First-principles data

compound & case & functional & remark & mean static permittivity (at fixed strain) & static permittivity normal to the film (at fixed strain) & mean optical permittivity & static permittivity along the long axis a (at fixed strain) & static permittivity along b (at fixed strain) & static permittivity along the polar axis c (at fixed strain) \\
\hline
Pca2₁ Hf0.5Zr0.5O2 with 6.25% Sr on cation sites, compensated by vacancies on 3.12% of O sites & (001) film, -2% biaxial strain, one Hf15Zr15Sr2O62 SQS & r²SCAN+rVV10 & not checked against measurements & 21.9 & 25.1 & 4.79 & 19.3 & 21.3 & 25.1 \\